crystal  case  functional  remark  energy relative to the monoclinic film [meV per formula unit]
Hf₀.₅Zr₀.₅O₂ (Pca2₁) doped with Si at 6.25% of the cation sublattice  clamped to the polar phase's (001) plane at -1% biaxial strain, in its own lowest orientation, one quasi-random Hf15Zr15Si2O64 cell  HSE06 on r²SCAN+rVV10 geometries  not checked against measurements; the monoclinic phase is strongly distorted  52.6